First-principles data

| Crystal | System | Theory | Remark | C 1s core-level binding energy (CLBE, from the surface's pre-adsorption vacuum level, aligned to one measured peak) [eV] |
|---|---|---|---|---|
| β-Si3N4(0001) slab terminated by 6.0 NH2 and 6.0 NH per square nanometer of surface | C atom (in a molecule with no bond to the surface; bonded to 3 H and N; one of 4 alike) of intact adsorbed Mo(NtBu)2(NMe2)2, surface coverage 0.67 nm⁻² | r2SCAN ΔSCF on r2SCAN+rVV10 geometries | its lab check passed, but had no case like this | 289.87 |
| dried amorphous SiO2, with strained, exposed Si and 1.4 free OH per nm² | C atom (bonded to H, 2 C and Mo; one of 12 alike) of intact adsorbed Mo(C6H6)2, coverage 0.69 per nm² | HSE06 ΔSCF on r2SCAN+rVV10 geometries | its lab check passed, but had no case like this; one small patch, and a learned potential made the glass; the surface is metastable, as it has a lower form | 291.22 |
| a-HfO2 with F coverage of 6.7 nm⁻² | C atom (bonded to H, 2 C and Hf; one of 5 alike) of intact adsorbed HfCp(NMe2)3, surface coverage 0.84 nm⁻² | HSE06 ΔSCF on r2SCAN+rVV10 geometries | its lab check passed, but had no case like this; one small patch, and a learned potential made the glass; the surface is metastable, as it has a lower form | 290.86 |
| bare monoclinic ZrO2(-111) | C atom (bonded to H, 2 C and Zr; one of 5 alike) of intact adsorbed ZrCp(NMe2)3, coverage 0.75 per nm² | PBEsol ΔSCF on r2SCAN+rVV10 geometries | its lab check passed, but had no case like this | 290.16 |